Calculated properties

crystal	space group	method	result
Ca2Ag7	Cmcm	r²SCAN	stiffness matrix element C44 24.9 GPa; stiffness matrix element C55 23.8 GPa; stiffness matrix element C66 24.3 GPa
tetragonal La2Pd4AgSi3 (lanthanum palladium silver silicide)	P-4m2, No. 115	r²SCAN	stiffness matrix element C11 172 GPa; stiffness matrix element C12 76.7 GPa; stiffness matrix element C13 113 GPa; stiffness matrix element C33 159 GPa; stiffness matrix element C44 35.7 GPa; stiffness matrix element C66 16.1 GPa